DFT results

Formula	System	Theory	Remark	Result
SiH2(NEt2)2 adsorbed on Si0.5Ge0.5(100), with OH on each dimer's Si and H on its Ge, on alternate sides of the row	coverage 0.41 per nm², intact	HSE06-D3//r2SCAN+rVV10	not checked against measurements; one random arrangement of the alloy	adsorption energy E_ads (negative = exothermic) -0.92 eV
a free-standing (110) film of 4 cation layers cut from rutile (P42/mnm) TiO2	2×1 cell, with 1 × (3 O replaced by 2 N) on each face per 38 Å² cell	LDA on r2SCAN+rVV10 geometries	not checked against measurements; these methods wrongly put other TiO2 phases below rutile	excess energy over bulk rutile (P42/mnm) and free NH₃ and H₂O at 0 K 819.8 meV per cation
AlP (F-43m) with Be on 1.56% of the Al sites (3.8×10²⁰ cm⁻³)	periodic array of neutral dopants, at the undoped r2SCAN lattice, no spin-orbit coupling	LAK on r2SCAN geometries	the same calculation in HSE06 missed its lab check	calculated Eg(charged) − Eg(neutral) for the undoped host with as many holes in jellium 0.013 eV; optical effective mass of the undoped host with the same number of holes in a jellium background 0.661 m₀; unscreened plasma energy of the undoped host at the same hole concentration with a jellium background 0.890 eV
SiO₂(101) (α-cristobalite, 4.9 single silanols/nm²)	reaction O-InMe2* + H2O2 → O-InMe(OMe)* + H2O (oxidant's insertion; following O-H* + InMe3 → O-InMe2* + CH4; the grafted In is bonded to one O and one OH of the surface), 1.63 nm² cell	transition-state theory on rev-vdW-DF2//r2SCAN+rVV10	not checked against measurements; a higher saddle may lie on the way; other bonds change too	common logarithm of the reaction rate in s⁻¹ per open site under 1 Torr of reactant gas at 100 °C 0.0; common logarithm of the reaction rate in s⁻¹ per open site under 1 Torr of reactant gas at 200 °C 0.3; common logarithm of the reaction rate in s⁻¹ per open site under 1 Torr of reactant gas at 300 °C 0.6; common logarithm of the reaction rate in s⁻¹ per open site under 1 Torr of reactant gas at 400 °C 0.7; log10(kf/s⁻¹) at 100 °C starting from the adsorbed pre-reaction complex 2.2; log10(kf/s⁻¹) at 200 °C starting from the adsorbed pre-reaction complex 4.6
initially bare amorphous HfO₂, then with 7.5 HBr per nm² added	recoil ejection of Br from the surface, kick along the outward normal to the Br atom, which has no covalent bonds to the surface and lies 2.23 Å below the highest atom, 1.19 nm² cell at 0 K	HSE06 on r2SCAN geometries	not checked against measurements; it's an ion on the surface but leaves neutral, so this includes moving an electron; a learned potential made the glass	ΔE for removal of neutral Br to infinity (all atoms frozen) 4.98 eV
reaction Mo(PhMe)2* → Mo(PhMe)* + PhMe* on Mo(110) precovered with 9.1 O per nm²	1.75 nm² cell	harmonic transition-state theory on RPBE//rev-vdW-DF2	includes a transfer of charge that depends on the cell, and is probably overstated; the barrier may be too high, as the path starts above the reactants' lowest state; the path may rise further; only an estimate, as no saddle converged; may be too fast, as any rise to the separated fragments isn't counted	log10(k1/s⁻¹), forward step, T = 200 °C -19.8; log10(k1/s⁻¹), forward step, T = 300 °C -14.3; log10(k1/s⁻¹), forward step, T = 400 °C -10.4
amorphous In-Ga oxide (In:Ga = 3:1)	In atom (bonded to 4 O; 3.26 Å from the defect) at an O vacancy holding two H (charge +2; as one H on metal and a hydroxyl; the missing O was bonded to 2 In and 2 Ga; nearest metals Ga at 1.8 Å, In at 2.4 Å, Ga at 2.4 Å, In at 2.4 Å and Ga at 3.4 Å)	LAK on r2SCAN geometries	such values missed their lab check, which had only other elements; a learned potential made the glass	¹¹⁵In NQCC (C_Q) 157 MHz
ferroelectric Pca2_1 ZrO₂(001) film sandwiched between Ti(0001) electrodes under short-circuit conditions	8 cation planes thick, hcp Ti strained to fit the film, abrupt single-domain model, polarization counted from cubic fluorite	TASK on r2SCAN+rVV10 geometries	the same calculation in r2SCAN+rVV10 missed its lab check; includes any change in the interface's bonding	change in electron barrier height on polarisation reversal (pointing away from the electrode minus towards it) 0.39 eV